Calculated properties

SCAN+rVV10 run on TaNi2Ga(110) (Fm-3m, cubic), 10.4 Å thick film (remark: doubtful: it includes the strain energy of another functional's geometry) finished: γ_surf = 2.35 J m⁻²
hybrid DFT (HSE06) run on Ti2PtAgAl2 (P-6m2), (11-20) surface, 6.6 Å film (remark: doubtful: it includes the strain energy of another functional's geometry) finished: γ_surf = 1.80 J m⁻²